Simulation summary

Calculations on MgZnMn3O8 (space group P63mc, hexagonal) with PBE+U yield an enthalpy of formation of -2.05 eV/atom. Calculations on half-Heusler hafnium nickel tin with LAK yield an enthalpy of formation of -0.54 eV/atom. With DFT-LDA, we obtain for B2 cobalt aluminide (space group Pm-3m, cubic) an enthalpy of formation of -0.68 eV/atom. Measurements on CoAl (Pm-3m) find a formation enthalpy of -26.4 kcal/mol (298 K). Calculations on Zn4GeS6 (space group Cc, monoclinic) with MACE-MPA-0 (machine-learned potential) yield an enthalpy of formation of -0.60 eV/atom. With GGA-PBE, we obtain for MnHg2S3 (space group I-4m2, tetragonal) (remark: doubtful: it includes the strain energy of another functional's geometry) an enthalpy of formation of -0.35 eV/atom. With MACE-MPA-0 (machine-learned potential), we obtain for LiAgTe (space group P4/nmm, tetragonal) an enthalpy of formation of -0.49 eV/atom. Calculations on IrCo2NiSi4 (space group Pm, monoclinic) with GGA-PBE (remark: doubtful: it includes the strain energy of another functional's geometry) yield an enthalpy of formation of -0.50 eV/atom. Calculations on HfTa3Si4 (space group Pmm2, orthorhombic) with GGA-PBE yield an enthalpy of formation of -0.29 eV/atom. Calculations on CuCo2Ni (space group Pmm2) with vdW-DF-C09 yield an enthalpy of formation of 0.10 eV/atom. Calculations on PdCu5Sn2 (space group Pm, monoclinic) with LAK (remark: doubtful: it includes the strain energy of another functional's geometry) yield an enthalpy of formation of -0.01 eV/atom. With SevenNet-l3i5 (machine-learned potential), we obtain for HfTi2NbSi8 (space group Amm2) an enthalpy of formation of -0.56 eV/atom. Calculations on Mg3VRhO6 (space group R-3c, rhombohedral) with PBE+U yield an enthalpy of formation of -2.24 eV/atom. With GGA-PBE, we obtain for ZrTiMn4 (space group P-3m1, trigonal) an enthalpy of formation of -0.21 eV/atom. With GGA-PBE, we obtain for Ni2SbBr (space group P-4m2, tetragonal) an enthalpy of formation of 0.06 eV/atom. With r²SCAN, we obtain for Cr4HfVC4 (space group C2/m) (remark: doubtful: it includes the strain energy of another functional's geometry) an enthalpy of formation of -0.20 eV/atom. Calculations on HfZr3S8 (space group Amm2) with GGA-PBE (remark: doubtful: it includes the strain energy of another functional's geometry) yield an enthalpy of formation of -1.38 eV/atom. Calculations on HfMoN2 (space group P-6m2) with GGA-PBE yield an enthalpy of formation of -0.84 eV/atom. With DFT-LDA, we obtain for VOF (space group R-3m) an enthalpy of formation of -2.66 eV/atom. With GGA-PBEsol, we obtain for TaWO5 (space group Amm2, orthorhombic) an enthalpy of formation of -2.47 eV/atom. With SevenNet-0+D3(BJ) (machine-learned potential), we obtain for Ga4TeSe2S (space group P3m1, trigonal) (P3m1-ordered, unlike-pair fraction 25%) an enthalpy of formation of -0.52 eV/atom. Calculations on W2S3Se (space group Pmm2, orthorhombic) with r2SCAN+D3(BJ) yield an enthalpy of formation of -0.88 eV/atom. With GGA-PBEsol, we obtain for KNiFeAs2 (space group I-4m2, tetragonal) (remark: doubtful: it includes the strain energy of another functional's geometry) an enthalpy of formation of -0.37 eV/atom. With SevenNet-l3i5 (machine-learned potential), we obtain for Ag2InAlO4 (space group P-1) (P-1 order) an enthalpy of formation of -1.47 eV/atom. With PET-OMAD-S (machine-learned potential), we obtain for In2Ga2AlSb5 (space group C222) an enthalpy of formation of -0.09 eV/atom.